DFT results

Formula; Space group; Method; Result
cubic CoNi3Si8; Pm-3m; r²SCAN; "avg. Bader charge (Co) -1.06 e; avg. Bader charge (Ni) -1.08 e; avg. Bader charge (Si) 0.54 e"
orthorhombic ordered Ge0.5Si0.5F3; Fmmm; r2SCAN+rVV10; "avg. Bader charge (Ge) 1.63 e; avg. Bader charge (Si) 3.41 e; avg. Bader charge (F) -0.84 e"